Computed values

formula  symmetry  system  theory  remark  result  experimental value
Mg1.238Ni0.762Si  Fm-3m  random alloy  r2SCAN  The cell didn't keep the structure that is given, since its atoms moved up to 2.8 Å from their sites and it was strained by 13%, so its values are those of a distorted form  energy of mixing 64.5 meV/atom; alloy interaction parameter 0.410 eV per shared site; crystallographic density D$_x$ 3.57 g/cm³; relative volume deviation from Vegard's law -6.1 %  -
CaPd$_2$Ge$_2$  No. 139  (001) surface, terminated by a half layer of Ca, with Ge beneath  r2SCAN  -  surface formation energy 1.09 J m⁻²  -
MgTa$_2$O$_6$ (magnesium tantalate)  No. 60  O$_{i}$ center  r2SCAN with HSE06 band edges  -  300 K emission peak width (FWHM) for capture of a CBM electron by the +1 charge state 0.77 eV  -
10H-zinc(II) sulfide  No. 186  -  r2SCAN  -  energy above the convex hull 0.0 meV/atom; cohesive energy (E$_{coh}$) 3.19 eV atom⁻¹; crystallographic density D$_x$ 4.13 g/cm³  ZnS (phase not stated): density = 4.09 g/cm³ (300 K); ZnS (zinc blende, F-43m): cohesive energy = 609 kJ/mol
Bi$_3$In$_5$S$_{12}$  No. 12  N$_{S}$ center, site 4i at 0.19 0 0.35  r2SCAN with HSE06 band edges  further charges may be stable  triple donor level (+3/+2) above E$_v$ 0.77 eV; triple donor level (+3/+2) below E$_c$ 1.32 eV; transition level (+2/−1) above E$_v$ 0.78 eV; transition level (+2/−1) below E$_c$ 1.32 eV  -
HfZrO$_4$ (HZO)  No. 7  V$_{Hf}$–H$_{i}$ center, an ordered alloy  PBE0  the host may rearrange around v_Hf–H_i(0)  acceptor level (0/−1) above E$_v$ 2.02 eV  -
Na$_2$Ti$_2$Sb$_2$O  No. 139  (103) surface, terminated by a half layer of Ti, with Na beneath  r2SCAN  -  direction-averaged surface stress (tensile positive) 0.1 N/m  -
AgCd2InS4  I-42m  Cd on Ag's site, in the growth that favours it most  r2SCAN+rVV10 with HSE06 band edges  -  ΔH$_f$ (E$_F$ = E$_{VBM}$ + E$_g$/2) 0.09 eV  -
AgGaS$_2$ (AGS)  No. 33  S$_{Ga}$ center  r2SCAN with HSE06 band edges  -  donor level (+1/0) above E$_v$ 0.67 eV; donor level (+1/0) below E$_c$ 1.71 eV; acceptor level (0/−1) above E$_v$ 1.08 eV; acceptor level (0/−1) below E$_c$ 1.30 eV; double acceptor level (−1/−2) above E$_v$ 2.20 eV; double acceptor level (−1/−2) below E$_c$ 0.18 eV  -
RbMoO$_3$(IO$_3$) (rubidium molybdenyl iodate)  No. 33  H$_{i}$ center  r2SCAN with HSE06 band edges  -  unpaired-spin count for q = +1 0.00; unpaired-spin count for q = 0 1; unpaired-spin count for q = -1 0.00  -
Hf$_3$ZrO$_8$  No. 2  Zr$_{i}$ center, in the growth that favours it most  r2SCAN with HSE06 band edges  further charges may be stable  ΔH$_f$ (E$_F$ = E$_{VBM}$ + E$_g$/2) 1.17 eV  -
Zr3NbSe8  R-3m  -  r2SCAN+rVV10  -  layer exfoliation energy 18.3 meV/Å²; E$_{exfol}$/atom 73 meV/atom; interlayer binding energy for an energetically more favourable stacking 20.7 meV/Å²; N(E$_F$) of the monolayer 0.22 per eV per atom; monolayer work function 5.31 eV  -